Crystal; Symmetry; Case; Method; Remark; Result
orthorhombic GaAlNAs; Pmn2_1; -; GGA-PBEsol; -; lowest optical phonon at the zone centre (negative if imaginary) 67.79 cm⁻¹
CoNiTe2O2; P4mm; +2.4% biaxial strain in the (001) plane; GGA-PBEsol; -; net magnetic moment 0.1 μB/atom
TlBr2I; P63/mmc; -; MS2; doubtful: it includes the strain energy of another functional's geometry; formation energy -0.5 eV/atom
cubic W6PtAl intermetallic; Pm-3; -; optPBE-vdW; -; volume 16 Å³/atom
monoclinic Ti4PAsBiSb; P2/m; (001) in-plane biaxial strain of +1.5%; r²SCAN; -; "density of states within about 0.2 eV of the Fermi level 0.620 states/eV per atom; energy relative to the unstrained cell 4.224 meV/atom; mean in-plane stress, positive in tension 2.375 GPa"
D019 Fe3Ga; -; (10-10) in-plane biaxial strain of -0.8%; MS-B86bl; -; computed band gap 0.0 eV
tetragonal Sr3Al intermetallic; P4/mmm; -; r²SCAN; -; "resistivity times mean free path, ρλ (in the basal plane) 23.86 10⁻¹⁶ Ω m²; resistivity times mean free path, ρλ (along c) 16.14 10⁻¹⁶ Ω m²"
orthorhombic Ba3Br5Cl; Amm2; -; optB88-vdW; -; computed band gap 3.9 eV
orthorhombic Ti3NbN4 (titanium niobium nitride); Pmm2; -; r²SCAN; -; "density of states within about 0.2 eV of the Fermi level 0.314 states/eV per atom; spin polarisation near the Fermi level 5.89 %; largest spin moment on one atom 0.566 μB"
orthorhombic MgP2 (magnesium phosphide); Pna2_1; -; LDA; -; computed band gap 1.2 eV
tetragonal HfRhPtMg intermetallic; I-4m2; -; r²SCAN; -; phonon-limited resistivity at 300 K 10 μΩ cm
monoclinic Zn2OS; Cm; -; SevenNet-l3i5 (machine-learned potential); -; lowest optical phonon at the zone centre (negative if imaginary) 71.79 cm⁻¹